Computed values

formula, case, theory, remark, BE(Mo 3d5/2) relative to the Fermi edge with single-line experimental calibration [eV], Mo 3d5/2 chemical shift referenced to the substrate's own Mo 3d5/2 line [eV]
clean (110) surface of molybdenum, "surface Mo atom (bonded to H and 10 Mo; level with the adsorbate-free surface's top heavy atom; one of 2 alike) beside reacted SiH3 (split into SiH (on Mo) and 2 × H (on Mo)), surface coverage 0.89 nm⁻²", RPBE ΔSCF on r²SCAN+rVV10 geometries, "its lab check passed, but had no case like this; other products may be lower", 227.71, -0.19